First-principles data

We ran r2SCAN+rVV10 on one Au atom adsorbed on two epitaxial Au monolayers constrained to the in-plane lattice of their Ru(0001) substrate (remark: the added element's arrangement is assumed) and found that its d$_{TS}$(ad–Au), shortest, lowest-barrier hop is 2.72 angstrom, its height h at the TS of the most favorable hop, above the top atom of the clean surface is 2.10 angstrom, its net atomic charge from Bader analysis at the saddle of the easiest hop is -0.03 e and its magnitude of the adatom's Hirshfeld spin moment at the transition state of the lowest-barrier hop is 0.00 μB.